ZrTi$_3$Mo$_6$Cr$_2$ intermetallic (R3m) | DFT-HSE06 | electronic density of states near the Fermi level (within about 0.4 eV) 0.440 states/eV per atom
scandium titanium zinc nitride Sc$_2$TiZnN (P4/mmm) | DFT-HSE06 | electronic density of states near the Fermi level (within about 0.4 eV) 0.348 states/eV per atom
vanadium tantalum hafnium carbide VTa$_4$HfC$_6$ (P$\bar{3}$m1) | WC | electronic density of states near the Fermi level (within about 0.4 eV) 0.356 states/eV per atom
V$_5$Ag intermetallic (P2/m) | rev-vdW-DF2 | electronic density of states near the Fermi level (within about 0.4 eV) 1.062 states/eV per atom
Y3LuGa2B2 (Cm) | LAK | electronic density of states near the Fermi level (within about 0.4 eV) 0.556 states/eV per atom
TaMnIrTl (F-43m) | TM | electronic density of states near the Fermi level (within about 0.4 eV) 0.653 states/eV per atom
Sr$_6$Ir$_3$Zn$_2$Cd intermetallic (Cm) | SCAN+rVV10 | electronic density of states near the Fermi level (within about 0.4 eV) 0.564 states/eV per atom
ZrGaAl$_2$ intermetallic (Fmmm) | MS-PBEl | electronic density of states near the Fermi level (within about 0.4 eV) 0.330 states/eV per atom
LiPd$_2$Au$_9$ intermetallic (P$\bar{3}$m1) | HISS | electronic density of states near the Fermi level (within about 0.4 eV) 0.241 states/eV per atom
Hf2TeSe5 (Pm) | rVV10 | electronic density of states near the Fermi level (within about 0.4 eV) 0.178 states/eV per atom | Voigt–Reuss–Hill shear modulus 16.53 GPa | polycrystalline Young's modulus (Hill) 42.43 GPa | max. Γ phonon freq. (computed cell) 235.0 cm^-1 | mixing enthalpy with respect to P21/m HfSe$_3$ and P21/m HfTe$_3$ -6.498 meV per atom | ν$_{VRH}$ 0.283
WTeSe4 (P2/m) | vdW-DF3-opt2 | electronic density of states near the Fermi level (within about 0.4 eV) 0.501 states/eV per atom
Mo$_3$Mn$_3$Ir$_3$Si$_2$Ge (Imm2) | SOGGA (remark: doubtful) | electronic density of states near the Fermi level (within about 0.4 eV) 0.376 states/eV per atom | spin polarization near the Fermi level 29.67 % | largest on-site spin moment 2.555 Bohr magnetons